When the elementary step (CH3)3CNH2* ⟶ CH3C(CH2)(CH3)NH2* + H* on a Ru(0001) surface precovered with trimethylenemethane, C(CH2)3, at 2.9 nm⁻² (1.02 nm² cell, tmm: trimethylenemethane) is calculated with harmonic transition-state theory on RPBE//rev-vdW-DF2 (remark: may be too fast, as any rise to the separated fragments isn't counted), the decadic logarithm of the reactive sticking coefficient at 300 °C in the absence of blocking by the layer is -31.2.
We ran harmonic transition-state theory on optB88-vdW//rev-vdW-DF2 on the reaction Mo(CH2CHCH2)Cp(CO)2* → Mo(CH2CHCH2)(CO)2* + (Cp)* on Mo(321) precovered with 6.6 CO per nm² (supercell area of 1.67 nm²) (remark: the same calculation in rev-vdW-DF2 missed its lab check on clean surfaces' barriers; the barrier may be far too high, as the path may not begin at the reactant's lowest pose; the path may rise further; any barrier to entering the layer is left out; only an estimate, as no saddle converged; may be too fast, as any rise to the separated fragments isn't counted) and found that its decadic logarithm of the reactive sticking coefficient at 300 °C in the absence of blocking by the layer is -1.4.